DFT results

KCuF$_{5}$ (#2) / r²SCAN / E$_{f}$: -1.88 eV/atom
Na$_{3}$NbO$_{4}$ (#31) / r²SCAN / E$_{f}$: -2.39 eV/atom